First-principles data

## N on O's site with added F near the interface of amorphous Al2O3 on amorphous InGaZnO4, 0.2 Å into the amorphous InGaZnO4 from interface 1
HSE06 results
remark: one site in one model; this method missed its lab check
isotropic N-14 hyperfine coupling of the atom with the most spin (charge state +2): 25.6 MHz